Calculated properties

NbLaBa2O6 (space group C2/m), under uniaxial strain of +2% in the [010] direction by r2SCAN+D3(BJ) (remark: without LO-TO splitting) => ω_max(Γ) 765 1/cm
aluminium nitride (space group Fm-3m), +1.2% equibiaxial strain in (001) by MEAM (force field) => energy difference ΔE with respect to the unstrained lattice 3.796 meV atom⁻¹, half-trace of the in-plane stress tensor (compression negative) 5.708 GPa
WTlLu5O12 (space group P1) by DFT (r2SCAN) => lowest zone-centre optic mode frequency (negative when imaginary) 70.18 1/cm, direction-averaged optical dielectric constant 4.611, polarization-averaged long-wavelength refractive index 2.147
GaAl3N2P2 (space group P3m1), +1.5% biaxial strain in the (0001) plane by hybrid DFT (HSE06) => theoretical VBM–CBM gap 0.27 eV
InPt2Mg (space group I4/mmm), +1.5% equibiaxial strain in (001) by r2SCAN-L => density of states within about 0.2 eV of the Fermi energy 0.419 states/eV per atom, average band velocity magnitude at E_F 6.962 10⁵ m/s, energy difference ΔE with respect to the unstrained lattice 4.053 meV atom⁻¹, half-trace of the in-plane stress tensor (compression negative) 1.646 GPa
PtLaAs (space group P6_3/mmc) by DFT-PBEsol => lowest zone-centre optic mode frequency (negative when imaginary) -38.44 1/cm
Hf2KN3 (space group P-3m1) by PET-OMAD-S (machine-learned potential) => elastic constant C44 44.47 GPa, Hill-averaged Poisson ratio 0.263, isotropic aggregate V_P 5.246 km/s, shear sound speed (polycrystalline) 2.974 km/s, Θ_D (elastic) 413.0 K
Ge2S3Te (space group Pmn2_1), lattice fixed to that of Sn2S3Te by DFT (LDA) => theoretical VBM–CBM gap 0.00 eV
TiZr2HfO8 (space group P-42m), +1% biaxial strain parallel to (100), zero out-of-plane strain by DFT (r2SCAN) => theoretical smallest direct gap 3.874 eV
Sn2GeSi2 (space group R-3m) by DFT-PBEsol => formation energy from the elements 0.14 eV atom⁻¹
HgNaCsTe2 (space group I-4m2) by vdW-DF-C09 => elastic constant C13 14.37 GPa, elastic constant C33 31.26 GPa, elastic constant C44 12.86 GPa, Hill-averaged Poisson ratio 0.259, isotropic aggregate V_P 2.522 km/s, shear sound speed (polycrystalline) 1.439 km/s
B2NP (space group P3m1) by hybrid DFT (HSE06) => theoretical smallest direct gap 1.914 eV
AlWSr2O6 (space group Fm-3m) by hybrid DFT (HSE06) => bulk modulus 193 GPa
2H-CuScO2, +2.25% shear deformation between [0001] and [11-20] by DFT (r2SCAN) => mean nearest-neighbor separation 1.902 angstrom, shortest center-to-vertex distance in the Sc coordination polyhedron 2.122 angstrom, maximum first-shell bond length around scandium 2.124 angstrom
AuAg2Sn (space group I-4m2) by DFT (r2SCAN) => formation energy from the elements -0.01 eV atom⁻¹
TiTaGe (space group P-62m), lattice fixed to that of ZrTiGe by DFT (r2SCAN) (remark: doubtful) => bulk resistivity at room temperature 225.6 μΩ cm
TiAl2SrO6 (space group R-3) by DFT (r2SCAN) => formation energy from the elements -3.29 eV atom⁻¹
HfSc2MgN4 (space group P2/m), +3% [100] uniaxial strain, lateral dimensions fixed by PET-OMAD-S (machine-learned potential) (remark: without LO-TO splitting) => ω_max(Γ) 664 1/cm
diphosphorus trisulfide (space group Pmn2_1) by HSE06+D3(BJ) => theoretical smallest direct gap 3.287 eV
Na3TeF (space group Pm-3m) by HSE12+SOC => lowest zone-centre optic mode frequency (negative when imaginary) 109.0 1/cm
Pt3S2Se2Te2 (space group P3m1) by rVV10 => mean atomic volume 22.2 Å³ per atom
Sb2Al2N3P (space group P3m1) by DFT (LDA) => mean atomic volume 14.8 Å³ per atom
FeMn2B2 (space group Cmmm) by vdW-DF-cx => magnetic moment 1.11 μ_B/atom
AgNiTi2 (space group P4/mmm) by DFT-PBEsol => elastic constant C13 121.4 GPa, elastic constant C33 198.3 GPa, elastic constant C44 75.04 GPa, Drude ħω_p (rms average over x, y and z) 5.392 eV, ω_p (basal plane) 5.693 eV, c-axis unscreened plasma energy 4.732 eV
CdMg3 (space group Pm-3m) by DFT (r2SCAN) => bulk resistivity at room temperature 5.2 μΩ cm
Ir2CaSiGe (space group I4mm) by DFT (LDA) => mean atomic volume 16.7 Å³ per atom
triniobium germanide (space group Pm-3m) by hybrid DFT (HSE06) (remark: doubtful: it includes the strain energy of another functional's geometry) => formation energy from the elements -0.29 eV atom⁻¹
SnSr3Li4SiN6 (space group Cm) by DFT (r2SCAN) (remark: doubtful) => hole effective mass (harmonic mean over directions) 1.183 m_0
CoScSi (space group P4/nmm) by PET-OMat-S (machine-learned potential) => bulk modulus 122 GPa
TiCdTeO6 (space group P312) by r2SCAN+D3(BJ) => theoretical smallest direct gap 3.056 eV
KBaBi (space group F-43m) by WC => lowest zone-centre optic mode frequency (negative when imaginary) 80.89 1/cm
lanthanum orthoantimonate (space group I4_1/a) by AM05 => electron band mass 0.46 m_0